With AM05, we obtain for Ti2SiGe (Pmmm) an average DOS within approximately ±0.4 eV of the Fermi level of 0.635 states/eV per atom.
With GGA-PBE, we obtain for a magnesium substitutional on titanium in monoclinic Hf1 Si8 Ti2 Zr1 (Cm) (1/4 substitution) an average DOS within approximately ±0.4 eV of the Fermi level of 0.255 states/eV per atom.
Calculations on a neutral sulfur self-interstitial in trigonal Nb1 Pt1 S1 Se3 (P3m1) (24 atoms/cell) with PBE+D3(BJ) yield an average DOS within approximately ±0.4 eV of the Fermi level of 0.344 states/eV per atom.
Calculations on rock-salt YAs (Fm-3m) with GGA-PBEsol yield an average DOS within approximately ±0.4 eV of the Fermi level of 0.133 states/eV per atom, a Drude ħω_p (rms average over x, y and z) of 2.572 eV and a ρ_0λ averaged over transport directions of 54.50 10⁻¹⁶ Ω m².
Calculations on cubic C1 Co3 Ir1 (Pm-3m) with GGA-PBE yield an average DOS within approximately ±0.4 eV of the Fermi level of 1.404 states/eV per atom, a spin polarization P close to the Fermi level of -34.60 % and a largest atomic spin magnetic moment of 1.317 μB.
With GGA-PBEsol, we obtain for a palladium substitutional on platinum (next to 4 Ge, 4 Pt and 2 Si) in monoclinic Ge3 Ni1 Pt3 Si1 (Pm) (doped with 8.33% palladium) an average DOS within approximately ±0.4 eV of the Fermi level of 0.310 states/eV per atom.
With PBE+D3(BJ), we obtain for a chlorine substitutional on tellurium (site 1 of 4) in trigonal Nb1 Se2 Te2 W1 (P3m1) (1/12 substitution) (remark: doubtful: the average over energy may be far from the value at the Fermi level itself, and can even change the other way) an average DOS within approximately ±0.4 eV of the Fermi level of 0.486 states/eV per atom.
Calculations on a neutral molybdenum vacancy in trigonal Mo1 N2 Ti1 (P-3m1) (36 atoms/cell) with DFT-LDA yield an average DOS within approximately ±0.4 eV of the Fermi level of 0.406 states/eV per atom.